DFT results

* bismuth oxyfluoride in R-3m, no. 166, biaxially strained by -2.4% in the (0001) plane: SevenNet-l3i5 (machine-learned potential) strain energy 7.999 meV atom⁻¹, mean biaxial stress (tension positive) -3.351 GPa
* Ta3WC4 in C2/m, no. 12, +3% biaxial (001) strain at constant perpendicular cell length: PET-OMAD-S (machine-learned potential) strain energy 41.78 meV atom⁻¹, mean biaxial stress (tension positive) 19.48 GPa